DFT results

Within DFT (PBEsol), PtPd₂Cu (P4/mmm, no. 123) is found to have a density of states within about 0.2 eV of the Fermi level of 0.944 states/eV per atom, a mean Fermi velocity of 3.955 10⁵ m/s, a shear modulus (Hill average) of 66.41 GPa, a Young's modulus (Hill average) of 180.7 GPa, an elastic constant C11 of 268.4 GPa and an elastic constant C12 of 177.5 GPa.
Within DFT (PBEsol), Ru₃Ir (P6₃/mmc, no. 194) is found to have a resistivity at 300 K of 6.9 μΩ cm.
Within r2SCAN meta-GGA, ZrTa₅Al₃C₃ (Cm, no. 8) is found to have a mean distance from Zr to its 3 nearest neighbours of 2.277 Å and a mean distance from Ta to its 3 nearest neighbours of 2.178 Å.
Within r2SCAN meta-GGA, Sr2MgN6C6O6 (R-3) is found to have a static permittivity of 8.2.
Within r2SCAN meta-GGA, Al₄NSb₃ (I4̄2m, no. 121) (uniaxially strained by +3% along [110]) (remark: without LO-TO splitting) is found to have a top optical phonon of 552 cm⁻¹.
Zr₂PtRuSi₂ (Pmn2₁, no. 31) was studied in r2SCAN meta-GGA, where its bulk modulus equals 198 GPa.
Within WC, LiBa₂NbO₆ (Fm3̄m, no. 225) (remark: doubtful: a missing or small moment may come from starting with too little spin, or none) is found to have a density of states within about 0.2 eV of the Fermi level of 1.236 states/eV per atom.
Within HSE06 hybrid DFT, Zr₂CrN (P3̄m1, no. 164) is found to have an energy of formation of -0.77 eV per atom.
CsCuS (P6₃/mmc, no. 194) was studied in r2SCAN meta-GGA, where its energy of formation equals -0.80 eV per atom.
Within r2SCAN meta-GGA, RbNaZn2P2 (P-3m1) is found to have a lowest optical phonon at the zone centre (negative if imaginary) of 61.76 cm⁻¹.
Within SOGGA, ZrWSe2Te2 (P-6m2) (remark: doubtful: it includes the strain energy of another functional's geometry) is found to have an energy of formation of -0.53 eV per atom.
Sr2AlNbO6 (I4/m) was studied in r2SCAN meta-GGA (remark: doubtful), where its volume equals 11.8 Å³ per atom.
Within r²SCAN+D4, Li₂AlInSe₄ (I4̄, no. 82) is found to have an energy of formation of -1.15 eV per atom.
Within r2SCAN meta-GGA, ZnTlAlS₄ (I4̄, no. 82) is found to have a lowest optical phonon at the zone centre (negative if imaginary) of 75.27 cm⁻¹, a mean lattice thermal conductivity at 300 K of 6.979 W/(m K), a lattice thermal conductivity across the c axis at 300 K of 7.041 W/(m K), a lattice thermal conductivity along the c axis at 300 K of 6.855 W/(m K) and a mean lattice thermal conductivity at 300 K with a single isotope of each element of 7.124 W/(m K).
ordered Zr₂.₅Ti₀.₅Si₂ (P4/m, no. 83) was studied in HSE06 hybrid DFT, where its energy of formation equals -0.95 eV per atom.
IrCo₃GeSi₃ (R3, no. 146) was studied in PET-OMat-S (machine-learned potential), where its volume equals 12.0 Å³ per atom.